At the hybrid DFT (HSE06) level, BaGa2B2O7 in Cmcm, #63 shows an electronic permittivity of 2.93, a refractive index of 1.71, a birefringence of 0.080, a reflectance below the gap of 0.069 and an electronic polarisability of 13.9 Å³ per formula unit.

At the r²SCAN+rVV10 level, Pd2GeO6 in C2/m, #12 shows a rms displacement along one axis at 0 K (Pd) of 0.030 Å, a rms displacement along one axis at 0 K (Ge) of 0.035 Å and a rms displacement along one axis at 0 K (O) of 0.050 Å.

According to r²SCAN and PBEsol+U, GaMo4Te4Se4 in F-43m, #216 has a strongest infrared line of 240 cm-1, a strongest infrared line's intensity of 96.8 km/mol, a total infrared intensity of 226 km/mol and a highest polar longitudinal frequency of 323 cm-1.

At the r²SCAN + SOC level, Ag2CdSnSeS3 in Cm, #8 (remark: The undoped crystal's own electrons and holes change the coefficient by 10 μV/K or more up to 10¹⁸ per cm³ at 600 K and up to 10¹⁹ at 900 K, and the second set's often at heavier doping and lower temperature too. Those values, of which some even have their sign reversed, hang on the gap, and on giving electrons and holes the same relaxation time. r2SCAN usually makes a gap too narrow. HSE06 gives these bands a gap of 1.14 eV) shows a undoped carriers of each sign (300 K) of 2.7e+14 per cm³, a undoped carriers of each sign (600 K) of 1.5e+17 per cm³ and a undoped carriers of each sign (900 K) of 1.7e+18 per cm³.